{"compound": "Au₂GeBi₂", "space_group": "P1̄", "system": "(001) facet, 9.0 Å thick", "method": "r2SCAN", "DOS within ~0.2 eV of EF [states/eV per atom]": 0.431}
{"compound": "La2PdAl6", "space_group": "P-3m1", "system": "(10-10) surface, 5.2 Å film", "method": "TASK", "remark": "doubtful", "DOS within ~0.2 eV of EF [states/eV per atom]": 0.395}
{"compound": "dicobalt germanide", "space_group": "P4/nmm", "system": "(001) facet, 5.8 Å thick", "method": "r2SCAN", "DOS within ~0.2 eV of EF [states/eV per atom]": 0.701, "spin polarisation in the vicinity of the Fermi level [%]": -24.62, "largest atomic spin magnetic moment [μB]": 1.613}
{"compound": "CoRuTa", "space_group": "P6₃/mmc", "system": "(101̄0) facet, 7.3 Å thick", "method": "r2SCAN", "DOS within ~0.2 eV of EF [states/eV per atom]": 0.475, "spin polarisation in the vicinity of the Fermi level [%]": -23.93, "largest atomic spin magnetic moment [μB]": 1.443}
{"compound": "Ni₅Ge", "space_group": "Cmmm", "method": "HSE06", "DOS within ~0.2 eV of EF [states/eV per atom]": 0.256, "spin polarisation in the vicinity of the Fermi level [%]": -0.17, "largest atomic spin magnetic moment [μB]": 0.834}
{"compound": "NbTiZr₂N₄", "space_group": "P6̄m2", "system": "(112̄0) facet, 4.6 Å thick", "method": "r2SCAN+rVV10", "DOS within ~0.2 eV of EF [states/eV per atom]": 0.717}
{"compound": "Zn₃AuSr", "space_group": "I4mm", "method": "PBEsol", "DOS within ~0.2 eV of EF [states/eV per atom]": 0.504, "Voigt–Reuss–Hill shear modulus [GPa]": 19.88, "Hill Young's modulus EH [GPa]": 54.17, "single-crystal elastic constant C11 [GPa]": 88.51, "single-crystal elastic constant C12 [GPa]": 42.12, "single-crystal elastic constant C13 [GPa]": 61.23}
{"compound": "BiPd₈Pt₂", "space_group": "C2/m", "system": "(100) facet, 6.9 Å thick", "method": "r2SCAN", "DOS within ~0.2 eV of EF [states/eV per atom]": 1.226}
{"compound": "Nb₂CSSe", "space_group": "P3m1", "system": "2D form, 3L", "method": "r2SCAN+D3(BJ)", "DOS within ~0.2 eV of EF [states/eV per atom]": 0.231}
{"compound": "Pd₃PtW₂", "system": "(110)-oriented film, thickness ≈ 9 Å, indices referred to the ordered cell, Ag substituted for the outermost Pd", "method": "OFR2", "DOS within ~0.2 eV of EF [states/eV per atom]": 0.589}
{"compound": "MgCu3Zn2", "system": "(10-10) film, about 11 Å thick, with Ni for the outermost Cu", "method": "PBEsol", "DOS within ~0.2 eV of EF [states/eV per atom]": 0.411}
{"compound": "Hf3Zr2C5", "space_group": "I4/mmm", "system": "(110) surface, 6.9 Å film", "method": "r2SCAN", "DOS within ~0.2 eV of EF [states/eV per atom]": 0.149}
{"compound": "Hf₃Si₂", "space_group": "P4/mbm", "method": "r2SCAN", "DOS within ~0.2 eV of EF [states/eV per atom]": 0.625}
{"compound": "SnSc₃O", "space_group": "P4/mbm", "system": "(100) facet, 9.2 Å thick", "method": "HSE06", "DOS within ~0.2 eV of EF [states/eV per atom]": 0.680}
{"compound": "YScPt", "space_group": "P-62m", "system": "(10-10) surface, 18.3 Å film", "method": "SCAN+rVV10", "DOS within ~0.2 eV of EF [states/eV per atom]": 1.072}
{"compound": "BaPtGa2", "space_group": "R-3m", "method": "r2SCAN-L", "DOS within ~0.2 eV of EF [states/eV per atom]": 0.813, "average vF [10⁵ m/s]": 4.392}
{"compound": "NiTiAs", "space_group": "Pnma", "system": "(001) facet, 10.6 Å thick", "method": "PBEsol", "DOS within ~0.2 eV of EF [states/eV per atom]": 0.996}
{"compound": "NiHf₂C", "space_group": "Cmcm", "system": "(110) facet, 16.4 Å thick", "method": "LDA", "DOS within ~0.2 eV of EF [states/eV per atom]": 0.556}
{"compound": "AlZn₄Au₅", "space_group": "P4/mmm", "system": "(110) facet, 6.7 Å thick", "method": "HISS", "remark": "doubtful", "DOS within ~0.2 eV of EF [states/eV per atom]": 0.259}
{"compound": "AlCuV", "space_group": "P4/nmm", "method": "HSE06", "DOS within ~0.2 eV of EF [states/eV per atom]": 0.341}
{"compound": "AlWV", "space_group": "P3m1", "system": "(112̄0) facet, 6.5 Å thick", "method": "MS0", "DOS within ~0.2 eV of EF [states/eV per atom]": 0.877}
{"compound": "PdTa₃", "space_group": "Cmmm", "method": "r2SCAN+SOC", "DOS within ~0.2 eV of EF [states/eV per atom]": 0.951, "average vF [10⁵ m/s]": 3.980}
{"compound": "Zn₃Y", "system": "(001)-oriented film, thickness ≈ 10 Å, Li substituted for the outermost Zn", "method": "r2SCAN", "DOS within ~0.2 eV of EF [states/eV per atom]": 0.531}
{"compound": "V2Mo3Cr4", "space_group": "P-3m1", "method": "HSE06", "DOS within ~0.2 eV of EF [states/eV per atom]": 0.388}
{"compound": "Ag₄Ti", "space_group": "I4/m", "system": "(100) facet, 16.1 Å thick", "method": "rev-vdW-DF2", "DOS within ~0.2 eV of EF [states/eV per atom]": 0.732}
{"compound": "Pd2NiF8", "space_group": "C2/m", "system": "(100) surface, 4.5 Å film", "method": "HSE06", "remark": "not the ground state", "DOS within ~0.2 eV of EF [states/eV per atom]": 0.142, "spin polarisation in the vicinity of the Fermi level [%]": -94.83, "largest atomic spin magnetic moment [μB]": 0.950}
{"compound": "RuMn₄Hf₅", "space_group": "P4/mmm", "system": "(110) facet, 6.7 Å thick", "method": "r2SCAN", "DOS within ~0.2 eV of EF [states/eV per atom]": 0.903, "spin polarisation in the vicinity of the Fermi level [%]": -44.31, "largest atomic spin magnetic moment [μB]": 3.639}
{"compound": "NbNi2", "space_group": "P63/mmc", "system": "(10-10) surface, 4.1 Å film", "method": "HSE06", "DOS within ~0.2 eV of EF [states/eV per atom]": 0.768}
{"compound": "Au₅Pd₄", "space_group": "I4/mmm", "system": "(100) facet, 17.0 Å thick", "method": "LDA", "DOS within ~0.2 eV of EF [states/eV per atom]": 0.679}
{"compound": "Zn₂Ni₃Hf", "space_group": "P3̄m1", "system": "(101̄0) facet, 7.2 Å thick", "method": "r2SCAN", "DOS within ~0.2 eV of EF [states/eV per atom]": 0.631}
{"compound": "PtY₂Te", "system": "(112̄0)-oriented film, thickness ≈ 10 Å, indices referred to the ordered cell, Ir substituted for the outermost Pt", "method": "HSEsol+SOC", "DOS within ~0.2 eV of EF [states/eV per atom]": 0.484}
{"compound": "Ga₈Pt₆Ge", "space_group": "R3̄", "system": "(101̄1) facet, 11.8 Å thick", "method": "r2SCAN", "DOS within ~0.2 eV of EF [states/eV per atom]": 0.305}